CaScAl3O7 (space group P-1) was studied in derived from a search for surface states (r2SCAN), where its fraction of the bulk semilocal band gap retained at the surface equals 90 %.

MgSi4O9 (space group P-1) was studied in derived from a search for surface states (r2SCAN), where its fraction of the bulk semilocal band gap retained at the surface equals 88 %.